Task: estimate the optB88-vdW result for Pb₂TaO₄ (lead tantalum oxide) [No. 139] (P = 2 GPa).
Answer: electronic density of states near the Fermi level (within about 0.2 eV) 0.392 states/eV per atom

Task: estimate the HSE06+D3(BJ) result for BiTlSe₃ (bismuth thallium selenide) [No. 160].
Answer: calculated minimum direct band gap 1.066 eV and hole effective mass (harmonic mean over directions) 0.357 m0